Simulation summary

r2SCAN+rVV10 run on amorphous Ta3N5, reaction Ta-N + HBr → Ta-Br + H-N of one molecule with one Ta-N bond, at one 2 Å bond picked for a low transition state, with the attacked Ta bonded to 5 N, and the leaving N to 3 Ta at angles of 113° and 137° to the bond, before the molecule comes (remark: a learned potential made the glass) finished: Bader charge of the attacked Ta = 2.56 e, Bader charge of the leaving N = -1.53 e